DFT results

formula; case; method; remark; core-level O 1s binding-energy shift (relative to its element's mean in the defect-free film) [eV]
low-density a-InGaZnO4 model with ρ = 4.75 g·cm⁻³; "O atom (of a hydroxyl; neighbours Zn at 2.12 Å (which has 4 O), Zn at 2.13 Å (4 O), In at 2.21 Å (6 O); H at 0.996 Å; 1.0 Å from the defect) at interstitial H (charge +1; as a hydroxyl; nearest metals Zn at 2.5 Å, In at 2.6 Å, Zn at 2.6 Å, In at 2.8 Å and In at 3.0 Å)"; r2SCAN ΔSCF; "a learned potential made the glass; without the cell's charged background, about 0.2 eV higher per unit of positive charge"; 1.91